| Compound | Space group | Case | Method | Remark | Result |
|---|---|---|---|---|---|
| Si2Cl6 on aminated monoclinic-phase HfO2(001), 3.8 μ₂-NH2 and 3.8 μ₂-OH per nm² | - | undissociated, 0.95 molecules/nm² | ωB97M-V//r2SCAN+rVV10 | not checked against measurements; the surface is metastable, as it has a lower form | E_ads (negative for stable adsorption) -1.87 eV |
| gas-phase formation of HfCl2I2 and HCl from HfCl3I and HI by protonolysis | - | - | ωB97X-D3(BJ) | - | entropy of activation at 298 K and 1 bar (singlet pathway, from separated reactants) -140.4 J/(mol K); zero-point energy correction to the activation enthalpy from separated reactants (singlet pathway) -2.7 kJ/mol |
| interstitial O near the interface of amorphous Al2O3 on amorphous SiO2 | - | 2.0 Å into the amorphous Al2O3 from interface 1, bonded to 1 Al + 1 O at charge +1, bonded to 3 Al at charge -2 | HISS | one site in one model; a metastable level in HSE06; includes a wider rearrangement of the stack; not converged with the cell's size; its depth differs with its charge; the same calculation in HSE06 missed its lab check | defect level (0/-1) above EV of a-Al2O3 2.32 eV; defect level (-1/-2) above EV of a-Al2O3 2.04 eV |
| reaction Ti(N(CH3)2)4(g) + Si2H6(g) → TiSi2(s) + 2 HN(CH3)2(g) + 2 CH3NCH2(g) + 3 H2(g) | - | - | optB88-vdW//rev-vdW-DF2 | this method missed its lab check, putting depositions too far uphill | reaction energy (electronic) 2.57 eV; ΔG_rxn (200 °C, each gas at 1 bar) -0.69 eV; ΔG_rxn (300 °C, each gas at 1 bar) -1.31 eV; ΔG_rxn (400 °C, each gas at 1 bar) -1.93 eV |
| zinc blende cadmium telluride | - | vacant Cd site neighboring H in an interstitial position (Va_Cd–H_i), ground-state configuration in each charge state | DD-r2SCAN | not checked against measurements | lowest principal value of the elastic dipole tensor for q = -1, EF = E_VBM (positive = expansive) -5.4 eV; middle eigenvalue of the elastic dipole tensor, charge state -1, EF at the valence band maximum (positive for lattice expansion) -4.2 eV; largest principal value of the elastic dipole tensor in charge state -1 with the Fermi level at the VBM (positive for lattice expansion) -4.2 eV |
| a shorted capacitor of polar (Pca21) Hf0.5Zr0.5O2 (111) between Ru(0001) electrodes | - | 6 cation planes thick, ordered alloy, hcp Ru strained to fit the film, abrupt single-domain model, polarization counted from cubic fluorite, with V in place of all the outermost cations and 1/2 O added for each outermost cation at its top interface, polarized away from the top interface, at the interface that the polarization points toward | r2SCAN+rVV10 | not checked against measurements | distance between the film's outermost cation plane and the first electrode plane 2.82 Å; interface-plane rumpling on the electrode side 0.16 Å; net Bader charge on the half of the electrode adjacent to the interface -0.66 e/nm²; avg. Bader charge, outermost film O -1.27 e; maximum protrusion of film oxygen beyond the film's outermost cations 0.81 Å |
| AbbA/CaB-stacked HfSSe over GaSe (S, Hf and Se planes from the bottom up) | - | atomic planes listed from the bottom, A/B/C for anions, layers strained to share one in-plane unit cell | DFT-LDA | not checked against measurements | ΔE relative to the AbbA BcA configuration 20.24 meV per unit cell; interlayer spacing d (between the facing atomic planes) 3.064 Å; Δφ (electrostatic potential in vacuum, above minus below) -35.3 mV; interlayer shear frequency ωS in the rigid-layer model 9.6 cm-1; LB mode frequency (rigid-layer approximation) 25.5 cm-1 |
| the aqueous cleavage of the Ga-O bond of Ga(OH)2(H2O)-OIn(OH)2(H2O) (a cluster model of an oxide of In, Ga, Zn or Sn, such as IGZO or ITO) by HF with H3O⁺ | - | 3 further explicit waters, etchant at 1 mol/L, its parts already together, a path on which the metal first binds the new group | r2SCAN-D4/SMD//B3LYP-D4 | this method missed its lab check; includes the metal's uptake of water; the metal may hold too few waters; forms with a further bridge, which can be much lower, were left out | ΔGRC relative to isolated reactants (T = 25 °C) -117.7 kJ/mol; Gibbs free energy change at 25 °C from the separated reactants to transition state 1 (Ga-F bond-forming step) -92.2 kJ/mol; Gibbs energy with respect to the infinitely separated reactants of the intermediate with the bond intact and a new group other than water coordinated to the metal at 25 °C -116.8 kJ/mol; Gibbs energy at 25 °C of the second transition state, where the gallium–oxygen bond breaks, referenced to infinitely separated reactants -86.8 kJ/mol; Gibbs free energy of the product complex relative to the separated reactants at 25 °C -109.2 kJ/mol |
| alpha-quartz germanium dioxide | - | Al dopant on a Ge site neighboring a Hf dopant on a Ge site (AlGe–HfGe), charge 0, spin 1/2, about C1 symmetry, nucleus: O with 1 Ge at 1.74 Å and 1 Al at 1.75 Å, 2.46 Å from the atom with the most spin | PBEsol on HSE06 geometries | HSE06, which gave the structure, may spread the hole too far | a_iso(¹⁷O) -16.4 MHz; anisotropic part b of the ¹⁷O hyperfine interaction (A∥ = a_iso + 2b) -46.3 MHz; atomic spin population (Voronoi partitioning) 0.299 electrons |
| AlN (space group P63mc) doped with 1.3×10²¹ cm⁻³ Sb (2.78% of the N sublattice) | - | periodically repeated neutral dopants, lattice constants fixed at the undoped r2SCAN values, no SOC | r2SCAN meta-GGA | not checked against measurements; other states lie between the host-like edges | calculated E_LUMO − E_HOMO of the doped cell over the sampled k-points 2.877 eV |
| cyclo[CH(SiH)CHCHCHCH]* dissociating to (Cp)* + SiH* on the molybdenum/silicon-terminated tetragonal MoSi2(110) surface | - | - | optB88-vdW//rev-vdW-DF2 | not checked against measurements | reaction energy relative to isolated adsorbed species, without coadsorbate interactions 0.06 eV |
| As substituting for Si at the Σ3 (111)[1-10] symmetric tilt grain boundary in diamond-cubic Si | - | substituting on the most open Si site, charge +1, one solute atom per 1.16 nm² | r2SCAN meta-GGA | not checked against measurements; no finite-size charge correction | energy change on moving the solute from a substitutional site in bulk Si to the segregation site -0.02 eV |
| amorphous In-Zn-O with In:Zn = 1:3 | - | O atom (bonded to 3 In and 2 Zn; 3.21 Å from the defect) at an O vacancy holding one H (charge +1; as H on metal; the missing O was bonded to 1 In and 3 Zn; nearest metals Zn at 1.7 Å, Zn at 2.2 Å, In at 2.2 Å, Zn at 2.5 Å and Zn at 3.2 Å) | LAK on r2SCAN geometries | such values missed their lab check; a learned potential made the glass | ¹⁷O quadrupole coupling C_Q (eQV_zz/h) -2.28 MHz |
| amorphous Ga-Zn-O with Ga:Zn = 1:5 | - | Zn atom (bonded to 4 O; 3.63 Å from the defect) at an O vacancy (charge +2; the missing O was bonded to 1 Ga and 2 Zn; nearest metals Zn at 2.0 Å, Zn at 2.7 Å, Ga at 2.7 Å, Zn at 2.8 Å and Zn at 3.0 Å) | r2SCAN meta-GGA | such values missed their lab check; a learned potential made the glass; includes a lasting rearrangement of the glass | electric quadrupole interaction constant C_Q(⁶⁷Zn) 41.0 MHz; electric field gradient asymmetry parameter 0.70 |
| amorphous 4:1:1 indium-gallium-zinc oxide | - | O atom (of a hydroxyl; neighbours In at 2.16 Å (which has 6 O), In at 2.23 Å (5 O), In at 2.51 Å (6 O); H at 0.988 Å; 0.99 Å from the defect) at interstitial H (charge +1; as a hydroxyl; nearest metals Ga at 2.6 Å, In at 2.6 Å, In at 2.8 Å, In at 3.0 Å and In at 3.3 Å), broadened by 1 eV, energy scale aligned to the experimental peak of ZnO | LAK with a full core hole on r2SCAN geometries | such values missed their lab check; a learned potential made the glass; the structure isn't a minimum in HSE06; includes a lasting rearrangement of the glass | O K-edge absorption onset at a cross section of 0.25 Mb 533.15 eV; E_centroid (O K-edge XAS, 528–548 eV) 539.23 eV; O K-edge XANES peak energy (peak 1 of 3) 534.9 eV; O K-edge NEXAFS peak energy (2nd peak out of 3) 539.4 eV; energy of the 3rd of 3 absorption maxima at the oxygen K edge 546.6 eV |
| NaCl-type AlN with calcium substituting for 2.08% of the cations and oxygen for 2.08% of the anions | - | relaxed lattice parameters and positions (zero stress), one Al47CaN47O SQS, no configurational averaging | DFT-LDA | not checked against measurements | lattice parameter a 4.030 Å |
| amorphous Ga-Zn-O with Ga:Zn = 2:1 | - | Zn atom (bonded to 4 O; 3.92 Å from the defect) at an O vacancy (charge 0; the missing O was bonded to 2 Ga and 1 Zn; nearest metals Zn at 1.5 Å, Ga at 1.6 Å, Ga at 1.8 Å, Ga at 3.1 Å and Ga at 3.3 Å) | HSE06 on r2SCAN geometries | such values missed their lab check; a learned potential made the glass | electric quadrupole interaction constant C_Q(⁶⁷Zn) 24.4 MHz |
| hexagonal cobalt | P63/mmc, no. 194 | cleavage along a (0001) plane doped with Cr at Co sites, 4.78 Cr atoms/nm² (1 per 4 primitive surface cells), charge-neutral supercell, cleaved between atomic layers 1.98 Å apart | RPBE on rescaled PBEsol geometries | not checked against measurements | change in rigid work of separation per Cr atom relative to the pure crystal 0.05 eV; σ_max of the rigid traction–separation curve (estimated at the PBEsol peak position) 28.6 GPa; relative change in peak traction with respect to the pure crystal, estimated at the PBEsol peak opening -1.2 % |
| cubic BAs | F-43m | interstitial Cl, charge +1, no free-carrier scattering | r2SCAN + T-matrix and Boltzmann transport | this method missed its lab check on dopants that give free carriers; rough, as an atom is too loosely held to be harmonic | 300 K lattice thermal conductivity at a defect density of 1E17 cm-3 1420 W m-1 K-1; κph (T = 300 K, n_def = 1 × 10¹⁸ cm⁻³) 1200 W m-1 K-1; lattice thermal conductivity κl (300 K, 1e19 defects/cm³) 544 W m-1 K-1; lattice thermal conductivity (LTC) with 1 × 10^20 defects/cm^3 at T = 300 K 148 W m-1 K-1; κph (T = 300 K, n_def = 1 × 10²¹ cm⁻³) 53.7 W m-1 K-1 |
| gas-phase protonolysis WOCl4 + CH3CH(CH3)OH → WO(CH3CH(CH3)O)Cl3 + HCl | - | - | ωB97X-D3(BJ) | - | ΔS_rxn at 298 K and 1 bar -25.5 J/(mol K); ZPE contribution to the enthalpy of reaction -9.9 kJ/mol |
| α-quartz SiO2(10-10) with 7.6 vicinal silanols per nm² | - | etch step (*O)3Si(OH) + H2O(g) + H2O(g) → (*O)2Si(OH)2 + *OH + H2O(g) (H2O breaking the Si-O back bond, with a second H2O as the proton's relay), 1.31 nm² surface cell | r2SCAN+rVV10 | this method missed its lab check on barriers; a better way to the gas may need less; a lower path may exist | overall Ea (max. rise from any state to a later one, incl. desorption) 3.00 eV |
| wurtzite ZnO | P63mc | Ag on Zn's site next to interstitial Li, charge 0, Cs symmetry | PBEsol at r2SCAN's lattice | - | average distance between the defect Li atom and 2 neighboring O atoms 1.820 Å |
| alpha-alumina | - | C dopant on an Al site neighboring a Zn dopant on an Al site (CAl–ZnAl), charge +1, spin 1/2, about C1 symmetry, nucleus: O with 3 Al at 1.77 to 1.87 Å, 2.58 Å from the atom with the most spin | HSE06 hybrid DFT | - | atomic p spin population ρp (PAW sphere) 0.035 electrons |
| AuAl2 | Fm-3m | free-standing 1.7 nm thick (100) film, 11 atomic layers, both faces Al-terminated | PBEsol on rescaled r2SCAN geometries | - | electronic density of states at the Fermi energy, N(EF) 0.442 states/(eV atom) |